{"compound": "C7H7IN2O3", "space_group": "P-1", "method": "r2SCAN+rVV10", "incompressibility [GPa]": 15}
{"compound": "RbPTeO5", "space_group": "P-1", "method": "r2SCAN", "non-SOC r2SCAN band gap [eV]": 4.48}
{"compound": "NbNiRuPt", "space_group": "Pmmm", "method": "r2SCAN", "electric field gradient (EFG) Vzz at niobium nuclei [×10²¹ V/m²]": 1.64, "ηQ(Nb)": 0.94, "Nb quadrupolar coupling constant CQ (absolute value) [MHz]": 12.7, "highest nuclear quadrupole resonance frequency of niobium [MHz]": 1.95, "electric field gradient (EFG) Vzz at nickel nuclei [×10²¹ V/m²]": 2.14, "ηQ(Ni)": 0.87}
{"compound": "La12Fe6Sb", "space_group": "Im-3", "method": "r2SCAN", "La 5d orbital occupancy per atom": 2.3, "centroid of the occupied La 5d PDOS (EF = 0) [eV]": -1.46, "La 4f orbital occupancy per atom": 0.1, "centroid of the occupied La 4f PDOS (EF = 0) [eV]": -1.15, "Fe 3d orbital occupancy per atom": 6.8, "centroid of the occupied Fe 3d PDOS (EF = 0) [eV]": -2.21}